Simulation summary

ThVB4 [Cmmm] / r²SCAN (remark: metallic, and in good metals electrons carry most of the heat) / bulk/shear modulus ratio 1.09 / longitudinal sound velocity 7.55 km/s / S-wave velocity VS 4.84 km/s / average speed of sound 5.32 km/s / T_Debye 712 K / minimum lattice contribution to the thermal conductivity 1.9 W m-1 K-1
WMo2O6 [P42/mnm] / r2SCAN+U / stiffness coefficient c11 263 GPa / stiffness coefficient c12 208 GPa / stiffness coefficient c13 166 GPa / stiffness coefficient c33 377 GPa / stiffness coefficient c44 69.3 GPa / stiffness coefficient c66 216 GPa